According to r2SCAN+D3(BJ), the point defect V_Te^{0} in Br3 Nb1 Te1 in #13 (40-atom cell) has an avg. 1NN radial relaxation around the defect (+ outward, − inward) of -0.388 Å and a maximum displacement of a host atom from its unrelaxed position of 1.305 Å.

At the DFT-PBEsol level, the point defect Mn_Ag^{0} (4-fold site) in Ag2 Cl5 Mn1 in #1 (32-atom cell) shows an avg. 1NN radial relaxation around the defect (+ outward, − inward) of -0.226 Å and a maximum displacement of a host atom from its unrelaxed position of 1.649 Å.

At the DFT-r2SCAN level, the point defect Bi_Te^{0} in Bi2 La3 Te1 in #71 (30-atom cell) shows an avg. 1NN radial relaxation around the defect (+ outward, − inward) of -0.019 Å and a maximum displacement of a host atom from its unrelaxed position of 0.020 Å.

At the DFT-r2SCAN level, the point defect V_Te^{0} (site 2 of 2) in ordered LaTe0.75S0.25 in #166 (32-atom cell) shows an avg. 1NN radial relaxation around the defect (+ outward, − inward) of -0.032 Å and a maximum displacement of a host atom from its unrelaxed position of 0.084 Å.

At the DFT-r2SCAN level, the point defect V_Rb^{0} in Ga1 P1 Rb1 in #12 (36-atom cell) shows an avg. 1NN radial relaxation around the defect (+ outward, − inward) of -0.076 Å and a maximum displacement of a host atom from its unrelaxed position of 0.529 Å.

At the DFT-r2SCAN level, the point defect V_S^{0} in ordered PbS0.5Te0.5 in #2 (32-atom cell) shows an avg. 1NN radial relaxation around the defect (+ outward, − inward) of 0.045 Å and a maximum displacement of a host atom from its unrelaxed position of 0.277 Å.

According to DFT-r2SCAN, the point defect V_O^{0} in antiperovskite Rb3AuO (40-atom cell) has an avg. 1NN radial relaxation around the defect (+ outward, − inward) of 0.210 Å and a maximum displacement of a host atom from its unrelaxed position of 0.210 Å.

At the DFT-r2SCAN level, a neutral Nb-on-Mo antisite in TaNb6MoC4 in P3m1 (48-atom cell) shows an avg. 1NN radial relaxation around the defect (+ outward, − inward) of 0.021 Å and a maximum displacement of a host atom from its unrelaxed position of 0.028 Å.

According to DFT-r2SCAN, the point defect V_Hf^{0} in C4 Hf1 Ta3 in #65 (32-atom cell) has an avg. 1NN radial relaxation around the defect (+ outward, − inward) of 0.028 Å and a maximum displacement of a host atom from its unrelaxed position of 0.110 Å.

According to DFT-r2SCAN, the point defect V_O^{0} in O1 Sc2 Zr1 in #65 (36-atom cell) has an avg. 1NN radial relaxation around the defect (+ outward, − inward) of 0.041 Å and a maximum displacement of a host atom from its unrelaxed position of 0.106 Å.

According to DFT-r2SCAN, a neutral Zn vacancy (site 1 of 2) in BaZn2Al in R3m (32-atom cell) has an avg. 1NN radial relaxation around the defect (+ outward, − inward) of -0.023 Å and a maximum displacement of a host atom from its unrelaxed position of 0.190 Å.

According to DFT-r2SCAN, the point defect V_Ag^{0} (13-fold site) in Ag2 Sn1 in #189 (27-atom cell) has an avg. 1NN radial relaxation around the defect (+ outward, − inward) of 0.011 Å and a maximum displacement of a host atom from its unrelaxed position of 0.247 Å.

According to DFT-PBEsol, the point defect Ti_Mg^{0} in Co4 Mg1 Ti3 in #166 (32-atom cell) has an avg. 1NN radial relaxation around the defect (+ outward, − inward) of -0.034 Å and a maximum displacement of a host atom from its unrelaxed position of 0.090 Å.

According to DFT-r2SCAN, the point defect Rh_Al^{0} in Al1 Rh3 in #127 (32-atom cell) has an avg. 1NN radial relaxation around the defect (+ outward, − inward) of 0.033 Å and a maximum displacement of a host atom from its unrelaxed position of 0.047 Å.

According to DFT-r2SCAN, the point defect V_Mg^{0} in Mg1 S2 Te1 Zn2 in #156 (54-atom cell) has an avg. 1NN radial relaxation around the defect (+ outward, − inward) of -0.041 Å and a maximum displacement of a host atom from its unrelaxed position of 0.147 Å.

At the DFT-r2SCAN level, the point defect V_W^{0} in Si1 W2 in #140 (24-atom cell) shows an avg. 1NN radial relaxation around the defect (+ outward, − inward) of -0.028 Å and a maximum displacement of a host atom from its unrelaxed position of 0.186 Å.

According to DFT-r2SCAN, the point defect V_Te^{0} in Mg1 Te1 in #136 (32-atom cell) has an avg. 1NN radial relaxation around the defect (+ outward, − inward) of -0.354 Å and a maximum displacement of a host atom from its unrelaxed position of 0.420 Å.

According to DFT-r2SCAN, a neutral Zn vacancy in BaCaZn2Ga2 in P-3m1 (24-atom cell) has an avg. 1NN radial relaxation around the defect (+ outward, − inward) of 0.194 Å and a maximum displacement of a host atom from its unrelaxed position of 0.211 Å.

According to DFT-r2SCAN, the point defect V_Na^{0} in I3 K2 Na1 in #71 (30-atom cell) has an avg. 1NN radial relaxation around the defect (+ outward, − inward) of 0.224 Å and a maximum displacement of a host atom from its unrelaxed position of 0.372 Å.

At the DFT-HSE06 level, the point defect V_O^{0} (6-fold site) in murdochite-type Mg6MnO8 (30-atom cell) shows an avg. 1NN radial relaxation around the defect (+ outward, − inward) of 0.010 Å and a maximum displacement of a host atom from its unrelaxed position of 0.013 Å.

At the DFT-r2SCAN level, the point defect V_Nb^{0} (site 4 of 4) in Nb2 P3 Ta1 in #8 (48-atom cell) shows an avg. 1NN radial relaxation around the defect (+ outward, − inward) of -0.028 Å and a maximum displacement of a host atom from its unrelaxed position of 0.075 Å.

According to DFT-r2SCAN, a neutral Ca vacancy (site 1 of 2) in Ca3CrN3 in Cmcm (28-atom cell) has an avg. 1NN radial relaxation around the defect (+ outward, − inward) of 0.150 Å and a maximum displacement of a host atom from its unrelaxed position of 0.226 Å.

At the r2SCAN+rVV10 level, the point defect V_Pd^{0} in Mn1 O6 Pd2 in #162 (27-atom cell) shows an avg. 1NN radial relaxation around the defect (+ outward, − inward) of 0.180 Å and a maximum displacement of a host atom from its unrelaxed position of 0.197 Å.

At the DFT-r2SCAN level, the point defect V_Sc^{0} in cubic Laves phase ScCo2 (24-atom cell) shows an avg. 1NN radial relaxation around the defect (+ outward, − inward) of -0.059 Å and a maximum displacement of a host atom from its unrelaxed position of 0.368 Å.